Calculated properties

When perovskite-phase CaTiO3 with Ca and O vacancies (1 and 1, respectively, per 8 formula units) (lowest arrangement found, stress-free, space group P1, pseudocubic axes a ≤ b ≤ c) is calculated with PBEsol on r²SCAN+rVV10 geometries (remark: not checked against measurements; functionals give different space groups), the mean Born effective charge Z*_aa of Ca is 2.41 e, the average Born dynamical charge of Ca along b is 2.45 e, the average Born effective charge of Ca along the c axis is 2.47 e, the mean Born effective charge Z*_aa of Ti is 6.47 e, the average Born dynamical charge of Ti along b is 6.35 e and the average Born effective charge of Ti along the c axis is 6.02 e.

When perovskite CaTiO3 with 2 Ga substituting for Ti and 1 O vacancy per 8 formula units (lowest arrangement found, stress-free, space group Pm, pseudocubic axes a ≤ b ≤ c) is calculated with PBEsol on r²SCAN+rVV10 geometries (remark: not checked against measurements), the mean Born effective charge Z*_aa of Ca is 2.40 e, the average Born dynamical charge of Ca along b is 2.41 e, the average Born effective charge of Ca along the c axis is 2.48 e, the mean Born effective charge Z*_aa of Ti is 6.47 e, the average Born dynamical charge of Ti along b is 6.37 e and the average Born effective charge of Ti along the c axis is 6.95 e.

We ran PBEsol on r²SCAN+rVV10 geometries on RP Ca3Ti2O7 ((001) film at -2% biaxial strain, space group Cmc21, the ideal Ruddlesden-Popper cell's axes a ≤ b) (remark: not checked against measurements) and found that its mean Born effective charge Z*_aa of Ca is 2.37 e, its average Born dynamical charge of Ca along b is 2.37 e, its average Born effective charge of Ca along the c axis is 2.67 e, its mean Born effective charge Z*_aa of Ti is 6.97 e, its average Born dynamical charge of Ti along b is 6.97 e and its average Born effective charge of Ti along the c axis is 5.68 e.

When perovskite CaZrO3 ((111) film at +2% biaxial strain, space group P21/c, pseudocubic axes a ≤ b ≤ c) is calculated with PBEsol on r²SCAN+rVV10 geometries (remark: not checked against measurements), the mean Born effective charge Z*_aa of Ca is 2.45 e, the average Born dynamical charge of Ca along b is 2.45 e, the average Born effective charge of Ca along the c axis is 2.35 e, the mean Born effective charge Z*_aa of Zr is 5.86 e, the average Born dynamical charge of Zr along b is 5.86 e and the average Born effective charge of Zr along the c axis is 5.73 e.